* hydroxylated α-cristobalite SiO2(101) (single silanols, 4.9 OH/nm²), reaction O-SiH2(NEt2)* + H2O2 → O-SiH2(OOH)* + HNEt2 (co-reactant's ligand exchange; following O-H* + SiH2(NEt2)2 → O-SiH2(NEt2)* + HNEt2; the grafted Si is bonded to one O of the surface), periodic cell with a 1.63 nm² cross section: HSE06-D3(BJ)//r2SCAN+rVV10 (remark: other bonds change too) calculated E_gap (thin slab, incl. surface states, after reaction, any gas product removed) 7.14 eV, energy of the slab's highest occupied state with respect to vacuum after reaction and desorption of any gaseous byproduct -8.51 eV, vacuum-aligned lowest empty level of the slab after reaction and purge of any gaseous product -1.38 eV
* H/Si0.5Ge0.5(100)-(2×1) at a coverage of one H on each dimer atom, etch step (*Si)Ge(OH)3 + H2O(g) → *SiH + Ge(OH)4(g) (H2O breaking the last Ge-Si back bond; once the site has reacted with 2 H2O), surface Ge with pre-reaction bonds to O of 1.78, 1.79 and 1.80 Å and to Si of 2.39 Å, of which the 2.39 Å one breaks, lateral cell area 1.22 nm²: HSE06-D3(BJ)//r2SCAN+rVV10 (remark: its k-points omit Γ, so the gap may be too wide; may include the relief of strain in an etched pit; one random arrangement of the alloy) calculated gap between the highest occupied and lowest unoccupied levels of the thin slab, surface states included, after the step and loss of any gaseous product 2.24 eV, vacuum-aligned lowest unoccupied level of the product slab, free of gaseous products -3.05 eV
* GaN(10-10) with each topmost Ga capped by one OH and each topmost N by one H, etch step *Ga + *NH2 + HBr(g) → *Ga-Br + NH3(g) (HBr turning NH2 into NH3; once the site has reacted with 1 HBr), periodic slab with a lateral area of 0.99 nm²: HSE06-D3(BJ)//r2SCAN+rVV10 (remark: other bonds change too) calculated gap between the highest occupied and lowest unoccupied levels of the thin slab, surface states included, after the step and loss of any gaseous product 2.39 eV, slab HOMO energy vs. vacuum after reaction, with any gas-phase product removed -7.33 eV, vacuum-aligned lowest unoccupied level of the product slab, free of gaseous products -4.93 eV
* Ge(100)-(2×1):H with one H per dimer atom, etch step (*Ge)2(*GeH)Ge• + C2F6(g) → (*Ge)2(*GeH)GeF + CF3(CF2)(g) (the dangling bond taking F from C2F6), periodic slab with a lateral area of 1.28 nm²: HSE06-D3(BJ)//r2SCAN+rVV10 (remark: its k-points omit Γ, so the gap may be too wide) calculated energy gap Eg of the thin slab with its surface states prior to the reaction 1.09 eV, E_HOMO − E_vac of the slab before reaction -5.11 eV, position of the slab's lowest empty level prior to reaction, with the vacuum level set to zero -4.02 eV, calculated transition-state bandgap of the thin slab with surface states 1.05 eV, calculated gap between the highest occupied and lowest unoccupied levels of the thin slab, surface states included, after the step and loss of any gaseous product 1.75 eV, slab HOMO energy vs. vacuum after reaction, with any gas-phase product removed -5.42 eV